{"compound": "BaEuZnS3", "space_group": "#63", "method": "r2SCAN+rVV10", "Eu quadrupolar coupling constant CQ (absolute value) [MHz]": 59.4, "frequency of the uppermost Eu NQR line [MHz]": 17.2, "main component Vzz of the EFG tensor at Zn [×10²¹ V/m²]": -4.38, "η of the EFG at Zn": 0.51, "Zn quadrupolar coupling constant CQ (absolute value) [MHz]": 12.9, "frequency of the uppermost Zn NQR line [MHz]": 3.70}
{"compound": "Rb2MnSiS4", "space_group": "#70", "method": "r2SCAN+rVV10", "Mn quadrupolar coupling constant CQ (absolute value) [MHz]": 24.4, "frequency of the uppermost Mn NQR line [MHz]": 7.33, "main component Vzz of the EFG tensor at Si [×10²¹ V/m²]": -0.175, "η of the EFG at Si": 0.17, "main component Vzz of the EFG tensor at S [×10²¹ V/m²]": 9.52, "η of the EFG at S": 0.53}
{"compound": "Sc2MgZn8", "space_group": "Immm", "method": "r2SCAN", "Mg quadrupolar coupling constant CQ (absolute value) [MHz]": 3.30, "frequency of the uppermost Mg NQR line [MHz]": 0.957}
{"compound": "Na4La3BiS8", "space_group": "#166", "method": "r2SCAN+rVV10", "Bi quadrupolar coupling constant CQ (absolute value) [MHz]": 27.4, "frequency of the uppermost Bi NQR line [MHz]": 4.57}
{"compound": "Zn2OF2", "space_group": "#72", "method": "r2SCAN", "O quadrupolar coupling constant CQ (absolute value) [MHz]": 1.66, "frequency of the uppermost O NQR line [MHz]": 0.478, "main component Vzz of the EFG tensor at F [×10²¹ V/m²]": 7.61, "η of the EFG at F": 0.81}
{"compound": "Ti4Nb4Rh", "space_group": "#139", "method": "r2SCAN", "Nb quadrupolar coupling constant CQ (absolute value) [MHz]": 17.1, "frequency of the uppermost Nb NQR line [MHz]": 2.84, "main component Vzz of the EFG tensor at Rh [×10²¹ V/m²]": 7.87, "η of the EFG at Rh": 0.00}
{"compound": "Hf3Zr2As2", "space_group": "#12", "method": "r2SCAN", "As quadrupolar coupling constant CQ (absolute value) [MHz]": 36.8, "frequency of the uppermost As NQR line [MHz]": 21.1}
{"compound": "Bi2NiCoO6", "space_group": "P21/c", "method": "r2SCAN+U", "Ni quadrupolar coupling constant CQ (absolute value) [MHz]": 5.36, "frequency of the uppermost Ni NQR line [MHz]": 2.78, "main component Vzz of the EFG tensor at Co [×10²¹ V/m²]": -1.24, "η of the EFG at Co": 0.16, "Co quadrupolar coupling constant CQ (absolute value) [MHz]": 12.6, "frequency of the uppermost Co NQR line [MHz]": 2.69}
{"compound": "CaLaFe2Ge4", "space_group": "#1", "method": "r2SCAN", "La quadrupolar coupling constant CQ (absolute value) [MHz]": 11.9, "frequency of the uppermost La NQR line [MHz]": 2.50}
{"compound": "RbMgBrCl2", "space_group": "#123", "method": "r2SCAN+rVV10", "Mg quadrupolar coupling constant CQ (absolute value) [MHz]": 2.45, "frequency of the uppermost Mg NQR line [MHz]": 0.734, "main component Vzz of the EFG tensor at Br [×10²¹ V/m²]": 16.4, "η of the EFG at Br": 0.00, "Br quadrupolar coupling constant CQ (absolute value) [MHz]": 123, "frequency of the uppermost Br NQR line [MHz]": 61.3}
{"compound": "ZrTaAlC", "space_group": "#164", "method": "r2SCAN", "Ta quadrupolar coupling constant CQ (absolute value) [MHz]": 102, "frequency of the uppermost Ta NQR line [MHz]": 21.9, "main component Vzz of the EFG tensor at Al [×10²¹ V/m²]": -4.63, "η of the EFG at Al": 0.00, "Al quadrupolar coupling constant CQ (absolute value) [MHz]": 16.4, "frequency of the uppermost Al NQR line [MHz]": 4.92}
{"compound": "Ce3GaBr3", "space_group": "#221", "method": "r2SCAN+rVV10", "Br quadrupolar coupling constant CQ (absolute value) [MHz]": 48.8, "frequency of the uppermost Br NQR line [MHz]": 24.5}
{"compound": "Ir2ZrGa", "space_group": "#139", "method": "r2SCAN", "Ga quadrupolar coupling constant CQ (absolute value) [MHz]": 5.34, "frequency of the uppermost Ga NQR line [MHz]": 2.67}
{"compound": "LiAmTi2O6", "space_group": "Pmc21", "method": "r2SCAN", "Ti quadrupolar coupling constant CQ (absolute value) [MHz]": 14.8, "frequency of the uppermost Ti NQR line [MHz]": 3.08}
{"compound": "LaScGe", "space_group": "#139", "method": "r2SCAN", "Sc quadrupolar coupling constant CQ (absolute value) [MHz]": 7.48, "frequency of the uppermost Sc NQR line [MHz]": 1.58, "main component Vzz of the EFG tensor at Ge [×10²¹ V/m²]": -0.50, "η of the EFG at Ge": 0.00, "Ge quadrupolar coupling constant CQ (absolute value) [MHz]": 2.36, "frequency of the uppermost Ge NQR line [MHz]": 0.393}
{"compound": "EuBiSb", "space_group": "Cmcm", "method": "r2SCAN+rVV10", "Bi quadrupolar coupling constant CQ (absolute value) [MHz]": 698, "frequency of the uppermost Bi NQR line [MHz]": 116, "main component Vzz of the EFG tensor at Sb [×10²¹ V/m²]": -38.4, "η of the EFG at Sb": 0.39, "Sb quadrupolar coupling constant CQ (absolute value) [MHz]": 505, "frequency of the uppermost Sb NQR line [MHz]": 147}
{"compound": "Zr6ON", "space_group": "#155", "method": "r2SCAN", "N quadrupolar coupling constant CQ (absolute value) [MHz]": 0.116, "frequency of the uppermost N NQR line [MHz]": 0.087}
{"compound": "ZrRh6Ge3P", "space_group": "#187", "method": "r2SCAN", "Ge quadrupolar coupling constant CQ (absolute value) [MHz]": 44.1, "frequency of the uppermost Ge NQR line [MHz]": 7.10, "main component Vzz of the EFG tensor at P [×10²¹ V/m²]": -0.11, "η of the EFG at P": 0.00}
{"compound": "Ba2MnSi2O7Cl", "space_group": "#100", "method": "r2SCAN+U", "Cl quadrupolar coupling constant CQ (absolute value) [MHz]": 11.8, "frequency of the uppermost Cl NQR line [MHz]": 5.92}
{"compound": "C30H24Cl2N8O2", "space_group": "#2", "method": "r2SCAN+rVV10", "Cl quadrupolar coupling constant CQ (absolute value) [MHz]": 68.5, "frequency of the uppermost Cl NQR line [MHz]": 34.3}
{"compound": "Sc3Pd3Ge2Si", "space_group": "P-62m", "method": "r2SCAN", "Pd quadrupolar coupling constant CQ (absolute value) [MHz]": 47.4, "frequency of the uppermost Pd NQR line [MHz]": 13.5, "main component Vzz of the EFG tensor at Ge [×10²¹ V/m²]": -8.73, "η of the EFG at Ge": 0.00, "Ge quadrupolar coupling constant CQ (absolute value) [MHz]": 41.4, "frequency of the uppermost Ge NQR line [MHz]": 6.89}
{"compound": "LaIrBr", "space_group": "#164", "method": "r2SCAN+rVV10", "Br quadrupolar coupling constant CQ (absolute value) [MHz]": 12.7, "frequency of the uppermost Br NQR line [MHz]": 6.33}
{"compound": "Bi2MoO6", "space_group": "#136", "method": "r2SCAN", "Mo quadrupolar coupling constant CQ (absolute value) [MHz]": 4.59, "frequency of the uppermost Mo NQR line [MHz]": 1.25}
{"compound": "LiSrWF8", "space_group": "#82", "method": "r2SCAN+U", "Sr quadrupolar coupling constant CQ (absolute value) [MHz]": 46.3, "frequency of the uppermost Sr NQR line [MHz]": 7.72, "main component Vzz of the EFG tensor at W [×10²¹ V/m²]": 12.9, "η of the EFG at W": 0.00}
{"compound": "LaCo2Zn", "space_group": "#51", "method": "r2SCAN", "Zn quadrupolar coupling constant CQ (absolute value) [MHz]": 12.6, "frequency of the uppermost Zn NQR line [MHz]": 3.36}
{"compound": "BaTa2Nb2O6", "space_group": "P4/mmm", "method": "r2SCAN", "Ta quadrupolar coupling constant CQ (absolute value) [MHz]": 1732, "frequency of the uppermost Ta NQR line [MHz]": 371, "main component Vzz of the EFG tensor at Nb [×10²¹ V/m²]": -17.7, "η of the EFG at Nb": 0.08, "Nb quadrupolar coupling constant CQ (absolute value) [MHz]": 137, "frequency of the uppermost Nb NQR line [MHz]": 22.8}
{"compound": "Ba2Pd6BiTe", "space_group": "#12", "method": "r2SCAN+rVV10", "Bi quadrupolar coupling constant CQ (absolute value) [MHz]": 167, "frequency of the uppermost Bi NQR line [MHz]": 27.8, "main component Vzz of the EFG tensor at Te [×10²¹ V/m²]": 17.1, "η of the EFG at Te": 0.58}
{"compound": "SrBi2O6", "space_group": "#162", "method": "r2SCAN", "Bi quadrupolar coupling constant CQ (absolute value) [MHz]": 118, "frequency of the uppermost Bi NQR line [MHz]": 19.6, "main component Vzz of the EFG tensor at O [×10²¹ V/m²]": -10.5, "η of the EFG at O": 0.75, "O quadrupolar coupling constant CQ (absolute value) [MHz]": 6.51, "frequency of the uppermost O NQR line [MHz]": 1.80}
{"compound": "HfTiRu2", "space_group": "#123", "method": "r2SCAN", "Ti quadrupolar coupling constant CQ (absolute value) [MHz]": 2.64, "frequency of the uppermost Ti NQR line [MHz]": 0.566, "main component Vzz of the EFG tensor at Ru [×10²¹ V/m²]": 0.13, "η of the EFG at Ru": 0.00, "Ru quadrupolar coupling constant CQ (absolute value) [MHz]": 1.43, "frequency of the uppermost Ru NQR line [MHz]": 0.430}
{"compound": "Rb3TiOF5", "space_group": "#107", "method": "r2SCAN", "O quadrupolar coupling constant CQ (absolute value) [MHz]": 1.95, "frequency of the uppermost O NQR line [MHz]": 0.585}
{"compound": "Ca4H6O", "space_group": "#137", "method": "r2SCAN", "O quadrupolar coupling constant CQ (absolute value) [MHz]": 0.802, "frequency of the uppermost O NQR line [MHz]": 0.241}
{"compound": "Ca4MgZnIn2", "space_group": "#166", "method": "r2SCAN", "Zn quadrupolar coupling constant CQ (absolute value) [MHz]": 2.11, "frequency of the uppermost Zn NQR line [MHz]": 0.634, "main component Vzz of the EFG tensor at In [×10²¹ V/m²]": 0.67, "η of the EFG at In": 0.00, "In quadrupolar coupling constant CQ (absolute value) [MHz]": 12.6, "frequency of the uppermost In NQR line [MHz]": 2.10}